First-principles data

Crystal, System, Method, Remark, "Initial-state La 3d core-level shift (CLS) in binding energy vs. pristine bulk, mean over 3 atoms 3.5 Å from the defect centre [eV]", "Initial-state La 3d core-level shift (CLS) in binding energy vs. pristine bulk, mean over 5 atoms 3.9 Å from the defect centre [eV]"
hexagonal La2O3, "Sc_La defect, charge 0", r2SCAN, "such values missed their lab check, which had only other elements", 0.04, 0.07